At the DFT-HSE06 level, Nb substituting for Ta (next to 2 Mo, 2 Ta and 4 W) in Ta3W3Mo2 [Amm2] (1 in 12) shows a ΔE_sub of 0.04 eV.
According to GAM, the Sb_Te defect (site 1 of 5) in Cd₅ZnSeTe₅ [Cm] (1 in 15) (remark: doubtful: it includes the strain energy of another functional's geometry) has a ΔE_sub of 1.57 eV.
At the mBEEF level, the Pb_Al defect (site 2 of 2) in Ga₃Al₄N₇ (gallium aluminum nitride) [C2/m] (1 in 16) (remark: doubtful: it includes the strain energy of another functional's geometry) shows a ΔE_sub of 8.70 eV.
At the SevenNet-0+D3(BJ) (machine-learned potential) level, the Hg_In defect (next to 1 In and 3 Se) in In₂GaSe₃ (indium gallium selenide) [C2/m] (1 in 12) (remark: doubtful: it relaxed to a cell whose proportions differ from the given one's by over 8%) shows a ΔE_sub of 0.75 eV.
At the PET-OMat-S (machine-learned potential) level, the Ta_Ti defect in CdI2-type TiTe₂ (1 in 9) (remark: doubtful: it includes the strain energy of another functional's geometry) shows a ΔE_sub of 1.09 eV.
According to PET-MAD-S 1.6 (machine-learned potential), Zr substituting for Ca in CaCo4P2 [P42/mnm] (1 in 4) has a ΔE_sub of -1.01 eV.
At the MACE-MPA-0 (machine-learned potential) level, the Pb_Nb defect (site 2 of 2) in alpha-Nb₂C [Pnma] (1 in 16) shows a ΔE_sub of 3.55 eV.
According to DFT-HSE06, the P_Sn defect in antiperovskite Ba₃SnO [Pm-3m] (1 in 7) has a ΔE_sub of 0.29 eV.
At the DFT-PBEsol level, As substituting for O in Ba2SrSeO6 [Fm-3m] (1 in 24) shows a ΔE_sub of 6.88 eV.
According to DFT-PBEsol, the C_N defect (site 5 of 5) in In₄Al₂N₅P [P3m1] (1 in 15) has a ΔE_sub of 2.60 eV.
At the SevenNet-l3i5 (machine-learned potential) level, Co substituting for Ge in TaGe2 [P3212] (1 in 18) shows a ΔE_sub of 0.23 eV.
According to PET-OMat-S+D3(BJ) (machine-learned potential), Zr substituting for La in LaCuO3 [Ama2] (1 in 8) has a ΔE_sub of -0.80 eV.
According to r2SCAN+SOC, the P_C defect (next to 6 Nb) in Nb₃WAl₂C₂ (niobium tungsten aluminum carbide) [P3m1] (1 in 8) (remark: doubtful: it includes the strain energy of another functional's geometry) has a ΔE_sub of 1.79 eV.
At the DFT-r2SCAN level, the Pd_Ni defect (next to 4 Cu and 8 Ni) in Ni₃Cu intermetallic [C2/m] (1 in 27) (remark: doubtful: it includes the strain energy of another functional's geometry) shows a ΔE_sub of 0.13 eV.
According to DFT-HSE06, the Na_Al defect (site 1 of 3) in MoAl₅ intermetallic [P6₃22] (1 in 40) has a ΔE_sub of 2.21 eV.
At the BEEF-vdW level, the Ni_Pt defect in TiTaPtAl₃ intermetallic [Amm2] (1 in 6) (remark: doubtful: it includes the strain energy of another functional's geometry) shows a ΔE_sub of 0.99 eV.
According to PET-MAD-S 1.6 (machine-learned potential), Pb substituting for Sn in PdAu6Sn [P-6m2] (1 in 6) has a ΔE_sub of 0.36 eV.
At the GAM level, the Zn_Al defect (12-fold site) in Pd₅Al₆ intermetallic [C2/m] (1 in 30) (remark: doubtful: it includes the strain energy of another functional's geometry) shows a ΔE_sub of 0.25 eV.
According to DFT-HSE06, the In_Si defect in SrNiSi₂ (strontium nickel silicide) [R-3m] (1 in 16) has a ΔE_sub of 1.04 eV.
According to DFT-r2SCAN, Pt substituting for Pd in SrMgPdSi2 [I-4m2] (1 in 5) has a ΔE_sub of -0.52 eV.
At the DFT-HSE06 level, N substituting for O (site 1 of 9) in TiO [Pm] (1 in 18) (remark: doubtful: it includes the strain energy of another functional's geometry) shows a ΔE_sub of 1.70 eV.
According to r2SCAN+D3(BJ), the Cl_F defect in SrCuF₄ (strontium copper fluoride) [I4/mcm] (1 in 16) has a ΔE_sub of 2.27 eV.
According to DFT-HSE06, the Nb_Cr defect (14-fold site) in δ-Cr (1 in 32) has a ΔE_sub of 0.76 eV.
According to DFT-r2SCAN, Sb substituting for Se (next to 1 Pt and 2 Ti) in TiPtS2Se2 [Pm] (1 in 8) (remark: doubtful: it includes the strain energy of another functional's geometry) has a ΔE_sub of 1.24 eV.